SrZnO2 (P3121), (10-10) surface, 11.4 Å film | PBEsol | valence band maximum below the vacuum level 4.45 eV
ordered Hf0.5Ti0.5S2 (P2_1), (100) face, 17.4 Å slab | SevenNet-l3i5 (machine-learned potential) | E_surf 0.39 J/m²
Fe4Ga3Ge (P4/mmm) | MACE-MPA-0 (machine-learned potential) (remark: doubtful: it relaxed to a cell whose proportions differ from the given one's by over 8%) | cell volume per atom 12.4 Å^3/atom
Co2Fe4Ti7 (C2/m) | EAM (force field) | speed of sound (shear waves, polycrystal) 3.030 km s⁻¹ | θ_D from elastic constants 415.7 K
half-Heusler AsCoTi | HSE06 | longitudinal wave velocity of the polycrystalline aggregate 6.803 km s⁻¹ | speed of sound (shear waves, polycrystal) 3.846 km s⁻¹ | θ_D from elastic constants 527.5 K
MnNiSe2 (P-3m1) | r2SCAN (remark: doubtful: the cell may not be fully relaxed) | a-axis lattice constant 3.727 Å | c-axis lattice parameter 5.924 Å
Al6Ni (R-3), (10-10) face, 10.5 Å slab | r2SCAN | work function φ 4.18 eV
CaPdPtGe2 (I-4m2), (100) surface, 8.6 Å film | LDA | D(E) averaged from about 0.2 eV below to about 0.2 eV above E_F 0.517 states/eV per atom
HfP2O6F2 (P-3m1), sheet, 3 layers | MGGAC | CBM depth below vacuum 2.83 eV
ScSb5Se6Te3 (Cm), sheet, 1 layer | rVV10 | energy of cleavage 0.43 J/m²
Cu2MgS4Si (I-42m), (100) face, 8.1 Å slab | HSE06 | valence band maximum below the vacuum level 6.28 eV
Pb3Sn2S5 (C2/m), (010) surface, 8.2 Å film | r2SCAN | theoretical direct gap E_g,dir 1.270 eV
As4BGa4Sb (R3m), neutral Vac_As defect (site 1 of 4), 40-atom host supercell | r2SCAN+D3(BJ) (remark: doubtful: the moment doesn't fit the electron count, so bands are partly filled on this k-mesh) | total spin magnetic moment of the cell 0.629 μB | maximum atom-resolved spin moment 0.062 μB
Cu4RhZn5 (P4/mmm), (101) face, 8.7 Å slab | r2SCAN | work function φ 4.29 eV
LuPb2 (I4/mmm), (101) face, 14.5 Å slab | MS-B86bl | work function φ 3.75 eV
AgBa3O9Sb2 (P-3m1) | r2SCAN+D4 (remark: doubtful: a missing or small moment may come from starting with too little spin, or none) | D(E) averaged from about 0.4 eV below to about 0.4 eV above E_F 0.205 states/eV per atom